Calculated properties

lanthanum-doped ZrO2 in the polar Pca2_1 phase, La on 6.25% of cation sites with compensating V_O on 1.56% of O sites, (001) film at -3% biaxial strain, one quasi-random Zr30La2O63 cell, uniform polarization reversal through the tetragonal structure / HSE06 on r2SCAN+rVV10 geometries (remark: not checked against measurements; the tetragonal structure is distorted; the reversed state isn't stable) / barrier to reach the tetragonal phase 39.3 meV per formula unit
gallium-doped ZrO2 in the polar Pca2_1 phase, Ga on 6.25% of cation sites with compensating V_O on 1.56% of O sites, (111) film at +3% biaxial strain, one quasi-random Zr30Ga2O63 cell, uniform polarization reversal through the tetragonal structure / r2SCAN+rVV10 (remark: not checked against measurements; the polar phase is strongly distorted; the tetragonal structure is distorted; the reversed state isn't stable) / barrier to reach the tetragonal phase 9.2 meV per formula unit
europium-doped HfO2 in the polar Pca2_1 phase, Eu on 18.8% of cation sites with compensating V_O on 4.69% of O sites, stress-free, one quasi-random Hf26Eu6O61 cell, uniform polarization reversal through the tetragonal structure / HSE06 on r2SCAN+rVV10 geometries (remark: not checked against measurements; the polar phase is strongly distorted; a more distorted form of the stress-free polar phase is lower; the tetragonal structure is distorted; the reversed state isn't stable) / barrier to reach the tetragonal phase 3.6 meV per formula unit